compound & space group & system & functional & remark & maximum local spin moment [Bohr magnetons] \\
\hline
manganese chloride (MnCl$_{2}$) & - & nanosheet & revPBE & not the ground state & 4.604 \\
cobalt zirconium hydride (CoZrH$_{3}$) & Cmcm, #63 & - & DFT (LDA) & doubtful & 0.063 \\
cadmium manganese sulfide (CdMnS$_{2}$) & Cm, #8 & +2.4% uniaxial strain along [100] & DFT-r2SCAN & - & 4.259 \\
TlFeSn2O6 & P4mm & - & DFT-r2SCAN & - & 3.820 \\